Calculated properties

According to r2SCAN+rVV10//rev-vdW-DF2, CH3C(CH2)OH(a) → CH3C(CH)OH(a) + H(a) on the Cu(111) facet (remark: not checked against measurements) has a ΔE_r (each adsorbed species calculated separately) of 0.31 eV.

According to DFT-r2SCAN, an O atom (bonded to 3 Ga; 3.00 Å from the defect) at an O vacancy holding one H (charge +1; as H on metal; the missing O was bonded to 1 In and 2 Ga; nearest metals Ga at 1.9 Å, Ga at 2.0 Å, In at 2.3 Å, In at 3.3 Å and Ga at 3.5 Å) in amorphous In-Ga oxide (In:Ga = 1:2) (remark: such values missed their lab check; a learned potential made the glass) has a ¹⁷O QCC (C_Q) of 6.56 MHz and a η (EFG) of 0.19.

According to scalar-relativistic r2SCAN, the Na + Ba system (two neutral atoms in free space) (lowest-energy state found, μ > 0 for Ba(δ+) polarity) has a dipole moment with the atoms 1.8 Å apart of 2.44 D, a dipole moment with the atoms 2 Å apart of 2.16 D, a dipole moment with the atoms 2.2 Å apart of 1.85 D, a dipole moment with the atoms 2.4 Å apart of 1.56 D, a dipole moment with the atoms 2.6 Å apart of 1.34 D and a dipole moment with the atoms 2.8 Å apart of 1.20 D.

According to HISS, N_O in amorphous In-Ga-Zn-O (In:Ga:Zn = 1:3:2) (O site originally coordinated by two Ga (1.86, 1.89 Å) and one In (2.19 Å), Fermi level at the CBM, referenced to ½N2 and ½O2) (remark: a learned potential made the glass; not checked against measurements, and a related check on crystals missed; one site in one model; includes a lasting rearrangement of the glass) has a formation energy of the defect in the +1 charge state of 6.57 eV.

According to B2GP-PLYP-D3(BJ)//ωB97X-D3(BJ), the gas-phase dissociative electron attachment e⁻ + WCp(CO)(NO) → WCp(NO)⁻ + CO (remark: not checked against measurements; a ground state's spin is unsure; spin-contaminated) has an E_th (thermochemical, 0 K) of 1.76 eV.

At the PBEsol (partly with r2SCAN force constants) + T-matrix and Boltzmann transport level, a substitutional La impurity at the Si site in 3C-SiC in F-43m (charge state q = 0, spin S = 1/2, defect density 1×10²⁰ cm⁻³) (remark: the same calculation in r2SCAN missed its lab check; leaves out scattering by the defect's spin or reorientation; from a small supercell, whose images affect the defect strongly; sensitive to a small gap between the defect's levels) shows an average phonon-defect scattering rate at 2 THz due to the mass difference only of 1.7 ns⁻¹, an average phonon-defect scattering rate at 3 THz due to the mass difference only of 16 ns⁻¹, an average phonon-defect scattering rate at 4 THz due to the mass difference only of 190 ns⁻¹, an average phonon-defect scattering rate at 6 THz due to the mass difference only of 170 ns⁻¹, an average phonon-defect scattering rate at 8 THz due to the mass difference only of 70 ns⁻¹ and an average phonon-defect scattering rate at 12 THz due to the mass difference only of 65 ns⁻¹.

At the HSE06 (relaxed in HSE06) level, interstitial F in amorphous In-Ga oxide (In:Ga = 3:1) (at a site where it rests at charge -1 as a fluoride ion, with F bonded to Ga at 2.02 Å, In at 2.22 Å, Ga at 2.33 Å, Fermi level at the conduction band minimum, against ½F2) (remark: a learned potential made the glass; not checked against measurements; one site in one model) shows a formation energy of the defect in the -1 charge state of -2.20 eV.

At the r2SCAN-D4 on a saddle from the learned potential OrbMol-v2 level, the gas-phase ligand exchange Zn(C2H5)2 + Al(CH3)3 → Zn(C2H5)(CH3) + Al(C2H5)(CH3)2 (remark: not checked against measurements; DFT didn't confirm this saddle) shows an electronic energy of the singlet transition state relative to the separated reactants of -59.1 kJ mol⁻¹.

At the RPA@r2SCAN on r2SCAN+rVV10 geometries level, wurtzite AlN (stress-free, uniform polarization reversal through the layered hexagonal structure) (remark: not checked against measurements) shows a switching barrier E_b of 243.0 meV per formula unit.

According to r2SCAN+rVV10, P42/nmc tetragonal Hf0.5Zr0.5O2, Ga on 6.25% of cation sites, compensating O vacancies on 1.56% of O sites (in-plane lattice fixed to the polar phase's (111) plane at -1% biaxial strain, most stable orientation of this phase, one Hf15Zr15Ga2O63 special quasirandom structure) (remark: the tetragonal cell is distorted, and is tetragonal only on average) has a density (ρ) of 8.121 g/cc and an effective polar phonon frequency of 231 cm⁻¹.

According to DFT-r2SCAN, hydrogen interstitial (H_i) in amorphous Ga-Zn oxide with Ga:Zn = 5:1 (S1 (174-atom structural model)) (remark: a learned potential made the glass; the activation energy is too high, to judge by measurements) has an effective long-range hopping barrier with the deepest site as energy zero, charge +1 of 1.36 eV.

At the ωB97M-V//PBE0-D3(BJ) level, the gas-phase reaction SiH3(NEt2) + H2O → SiH2(NEt2)(OH) + H2 shows a ΔH_rxn at 298 K of -97.8 kJ mol⁻¹, a reaction Gibbs energy, Δ_rG, at T = 298 K and p = 1 bar of -88 kJ mol⁻¹, a reaction Gibbs energy, Δ_rG, at T = 500 K and p = 1 bar of -81 kJ mol⁻¹ and a reaction Gibbs energy, Δ_rG, at T = 700 K and p = 1 bar of -76 kJ mol⁻¹.

According to HISS, near-interfacial V_O defect containing 2 added H atoms, a-Al2O3 on a-InGaZn4O7 (6.4 Å into the a-InGaZn4O7 from interface 1) (remark: one site in one model; a metastable level in HSE06; the glass itself may hold the carrier; the passivant doesn't stay bonded at the defect; includes a wider rearrangement of the stack; the same calculation in HSE06 missed its lab check) has a (+4/+3) charge transition level above the VBM of amorphous InGaZn4O7 of 3.20 eV.

At the TASK level, a vacant oxygen site near the boundary between amorphous Al2O3 and the (-201) face of β-phase Ga2O3 (a-Al2O3 side, 2.6 Å from interface 2, site with 3 Al nearest neighbors) (remark: one site in one model; a metastable level in HSE06; the same calculation in HSE06 missed its lab check) shows a thermodynamic transition level ε(+1/0) relative to the β-Ga2O3 VBM of 3.00 eV.

At the r2SCAN+rVV10 level, EtCOOH adsorbed on amorphous SiO2 with 4.1 OH per nm² (molecular adsorption, coverage 0.69 nm⁻²) (remark: one small patch, and a learned potential made the glass; the surface is metastable, as it has a lower form) shows a d_min(H···O) for O-H···O hydrogen bonds donated by the surface of 1.72 Å, a largest change in carbon-oxygen bond length on adsorption of -0.024 Å and a largest change in oxygen-hydrogen bond length on adsorption of 0.012 Å.

According to RPBE//rev-vdW-DF2, BH2N(C(CH3)(NCH3))(CH3) on Ru(10-15) (remark: the same calculation in rev-vdW-DF2 missed its lab check on binding energies) has a harmonic Gibbs free energy of adsorption at 10 Pa and 200 °C of -0.03 eV, a harmonic Gibbs free energy of adsorption at 10 Pa and 300 °C of 0.30 eV and a harmonic Gibbs free energy of adsorption at 10 Pa and 400 °C of 0.62 eV.

At the scalar-relativistic r2SCAN level, an isolated pair of neutral Sb and Hf atoms (lowest electronic state found, spin-unrestricted) shows a twice the total spin projection (2S_z) at 2 Å of 1, a twice the total spin projection (2S_z) at 2.2 Å of 1 and a twice the total spin projection (2S_z) at 2.4 Å of 1.

At the DFT-HSE06 level, interstitial Al in alpha-Al2O3 in R-3c (charge -2, spin 1/2, about C3 symmetry, nucleus: Al with 3 O at 1.81 Å and 1 Al at 2.25 Å, 4.67 Å from the atom with the most spin) (remark: the state is in doubt; the isotropic part lacks core polarization) shows a smallest-magnitude principal value of the ²⁷Al hyperfine tensor of 14.0 MHz, a principal ²⁷Al hyperfine coupling of second-largest magnitude of 14.0 MHz and a largest-magnitude principal value of the ²⁷Al hyperfine tensor of 17.6 MHz.

According to DFT-HSE06, Si at an interstitial site in bixbyite In2O3 (at the energy minimum of the migration path) (remark: not checked against measurements) has a charge-state +4 relaxation volume, Fermi level pinned to the valence band edge of 26.2 Å³ and a relaxation volume ΔV_rel of the +4 charge state, Fermi energy at the conduction band edge of 49.9 Å³.

According to TASK on r2SCAN geometries, InGaZnO4:Tl (R3m) at a doping concentration of 7.7×10²⁰ cm⁻³ (6.25% of In replaced) (Ga and Zn on separate crystal planes, periodically arranged neutral dopants, cell fixed to the undoped r2SCAN one, spin-orbit interaction omitted) (remark: the same calculation in HSE06 missed its lab check) has a calculated dopant-induced band-gap change ΔE_g between host-derived band edges of -0.141 eV.

At the DFT-r2SCAN level, an interstitial O2 molecule in a-InGaZnO of composition In:Ga:Zn = 4:2:3 (void-adjacent site where it sits as triplet O2 in charge state 0, one O not bonded to any metal, the other bonded to In at 2.59 Å) (remark: a learned potential made the glass; not checked against measurements, and a related check on crystals missed; one site in one model; includes a lasting rearrangement of the glass) shows a (0/-) CTL below the CBM of 0.58 eV and a (-/2-) CTL below the CBM of 0.32 eV.

At the optB88-vdW//rev-vdW-DF2 level, C2H2* dissociation to 2 CH* on Ir(111) pre-covered with 16.5 Si atoms/nm² (1.03 nm² surface supercell) (remark: the same calculation in rev-vdW-DF2 missed its lab check on clean surfaces' barriers; the layer has a lower arrangement that the search missed; the surface itself rearranges; the layer is metastable; the clean surface's value is doubtful) shows a transition-state energy relative to that on the clean surface, both referenced to the gas phase of 0.81 eV.

According to HSE06 on r2SCAN geometries, Ga-doped 4H-SiC (P6₃mc, 1.3×10²¹ cm⁻³, 2.78% of C sites substituted) (ordered array of neutral impurities on hexagonal (h) sites, 4 nearest-neighbor Si, pure host's r2SCAN lattice, local symmetry 3m, spin-orbit coupling neglected) (remark: not checked against measurements; another form is close in energy, and other methods may prefer it; the valence band edge is ill-defined) has a calculated mean energy of the third-lowest minority-spin impurity band in the gap (above the valence band edge) of 1.82 eV, a calculated bottom of the third-lowest minority-spin impurity band in the gap (above the valence band edge) of 1.75 eV, a calculated top of the third-lowest minority-spin impurity band in the gap (above the valence band edge) of 2.06 eV, a filling of the third-lowest minority-spin impurity band in the gap of 25 %, a share on Ga of the third-lowest minority-spin impurity band in the gap of 31 % and a share on Ga's neighbors of the third-lowest minority-spin impurity band in the gap of 26 %.

At the r2SCAN+rVV10 level, the reaction HfCp(NMe2)3 → C11H22HfN3* + H* (by C-H scission; HfCp(NMe2)3 = (cyclopentadienyl)tris(dimethylamido)hafnium) at a full inhibitor layer of 1-hexyne (bound by BuCCH → C6H9* + ½ H2; 5.4 per nm²), less one molecule per cell, on bare W(110) surface (1.48 nm² surface unit cell) (remark: an unconfirmed saddle) shows a reacting C-H distance at the transition state of 1.80 Å, a reacting H-W distance at the transition state of 1.94 Å and a reacting C-W distance at the transition state of 3.60 Å.